With PBEsol, we obtain for intermetallic MnFe2Al4 in R-3m (remark: not the ground state) an average DOS within approximately ±0.2 eV of the Fermi level of 0.458 states/eV per atom, an electron spin polarization in an energy window around EF of -10.65 %, a largest atomic spin magnetic moment of 2.795 μB, a MAE (positive for easy axis) of 0.045 meV per atom, an E_MCA/V (easy axis positive) of 0.547 MJ/m³ and a mL (most magnetic element) of 0.021 μB.
Calculations on GaSnBi in I4mm (+1% biaxial strain in the (100) plane) with optB88-vdW yield an average DOS within approximately ±0.2 eV of the Fermi level of 0.527 states/eV per atom and an average electron speed at the Fermi level of 10.54 10⁵ m/s.